Calculated properties

| Formula | Space group | Case | Method | Remark | top zone-centre optical mode [1/cm] |
|---|---|---|---|---|---|
| Ni₂CN | No. 123 | constrained to the V₂CN lattice | GGA-PBE | without LO-TO splitting | 112 |